Computed values

At the LC-ωPBE-D3(BJ)/SMD//B3LYP-D4 level, the hydrolysis of the Si–C bond of SiF$_3$-CH$_3$ (a low-k organosilicate cluster model) in aqueous solution (2 further explicit waters, in pure water, associative path) (remark: this method missed its lab check) shows a Gibbs free energy of the product complex relative to the separated reactants at 25 °C of -56.4 kJ/mol. According to HSE06, the point defect C$_{\mathrm{i}}$ in 4H-SiC (4H polytype, charge -1, spin 1/2, about Cs symmetry, nucleus: C with 1 C at 1.43 Å and 2 Si at 1.78 Å, with the most spin) has a principal ¹³C hyperfine coupling constant of smallest magnitude of -0.97 MHz, an intermediate-magnitude principal value of the ¹³C hyperfine tensor of -2.25 MHz, a largest-magnitude principal component of the carbon-13 HFC tensor of 173 MHz and a core polarisation term of the ¹³C isotropic HFCC of -67.9 MHz. At the PW6B95-D3(BJ)//ωB97X-D3(BJ) level, the pre-reaction complex of the gas-phase protolysis AlF3 + (CH3)2NNH2 → Al(CH3N(CH3)NH)F2 + HF (in the singlet electronic state) (remark: not checked against measurements) shows a ΔH(298 K) relative to separated reactants of -182.2 kJ/mol. According to PBE0-D3(BJ) on r2SCAN+rVV10 geometries, one H2O molecule in a-SiCN:H with 39 at.% H (modeled as Si$_{36}$N$_{22}$C$_{28}$H$_{54}$) (at one cell's bottleneck, centred 2 Å from the nearest atom of the undisturbed glass, closest contact H to H 1.92 Å) (remark: not checked against measurements; the glass is a bond-switching model; for the intact gas, which may also react with the glass) has an overall permeation barrier along the optimal minimum-energy path (MEP) through the glass, referenced to the isolated gas species of -0.14 eV and an E$_{TS}$ − E$_{min}$ for diffusion (TS: highest point of the easiest path through the glass, min: lowest-energy site) of 0.30 eV. According to r2SCAN, the Σ75 (7-51)[11-2] symmetric tilt grain boundary in fcc Cu (remark: not checked against measurements) has a work of separation (W$_{sep}$) of 3.10 J/m2. According to LAK on r2SCAN geometries, an In atom (neighbours O at 2.06, 2.10, 2.15, 2.18 and 2.21 Å; nearest metal Zn at 3.07 Å; 4.63 Å from the defect) at an O vacancy holding one H (charge 0; as H on metal; the missing O was bonded to 2 In and 2 Zn; nearest metals Zn at 1.9 Å, In at 2.0 Å, Zn at 2.0 Å, In at 2.5 Å and In at 3.5 Å) in amorphous indium gallium zinc oxide with an atomic ratio of In:Ga:Zn = 2:1:3 (remark: not checked against measurements; a learned potential made the glass; it may ionize in a larger cell; the isotropic part lacks core polarization; this form is never the stable one in HSE06) has a ¹¹⁵In isotropic hyperfine coupling constant of 76.0 MHz, a smallest-magnitude principal value of the ¹¹⁵In hyperfine tensor of 75.0 MHz, a principal value of A(¹¹⁵In) with the second-largest magnitude of 76.0 MHz and a largest-magnitude eigenvalue of the In-115 hyperfine matrix of 78.0 MHz. At the PBEsol ΔSCF on r2SCAN+rVV10 geometries level, an I atom (bonded to C, and to Hf of the surface) of intact adsorbed EtI on amorphous HfO$_2$ with 6.7 OH groups/nm² (coverage 0.84 per nm²) (remark: not checked against measurements; one small patch, and a learned potential made the glass) shows a core-level I 3d5/2 binding-energy shift (relative to I bonded to C in gaseous EtI) of -1.05 eV. According to DD-PBE0 on r2SCAN geometries, an interstitial Na in PSG, P/Si = 0.125 (Fermi level at mid-gap) (remark: not checked against measurements; the glass is a bond-switching model) has a most stable charge state of 1 e.